r2SCAN and HSE06 predicts that tetragonal PtGd$_2$BaO$_5$ (P4/mbm) has a static dielectric constant of 25.0. r2SCAN predicts that keatite (SiO$_2$) (P4$_3$2$_1$2) has a static dielectric constant of 4.3. Experimentally, SiO2 (phase not stated) has a static permittivity of 4 (298 K). r2SCAN and r2SCAN+rVV10 gives monoclinic InTeSe (P2$_1$/c) a static dielectric constant of 22.0. r2SCAN+U and HSE06 gives trigonal CrGaCu$_2$O$_4$ (P$\bar{3}$m1) a static dielectric constant of 8.8. r2SCAN and r2SCAN+rVV10 predicts that tetragonal BaSiAs$_2$ (I$\bar{4}$2d) has a static dielectric constant of 15.8. r2SCAN gives trigonal Mg$_2$CaAs$_2$ (P$\bar{3}$m1) a static dielectric constant of 14.0. r2SCAN predicts that monoclinic Ti$_5$BaO$_{11}$ (P2$_1$/c) has a static dielectric constant of 49.3. Measurements on Ti5BaO11 (P21/c) find a static permittivity of 42 (ceramic, microwave frequency, sintered at 1120 C). r2SCAN gives tetragonal ScLaO$_2$S (P4mm) a static dielectric constant of 13.5.